First-principles data

When ordered Hf0.5Zr0.5O2 (Pmmn) (+1% strain along the [100] axis, no transverse cell relaxation) is calculated with DFT (LDA), the electron effective mass is 0.83 m_0.